NbP2Pd2 (space group P-3m1) by PBEsol => bulk modulus B0 180 GPa
CLiNiRh2 (space group P4/mmm) by rev-vdW-DF2 => enthalpy of formation -0.07 eV per atom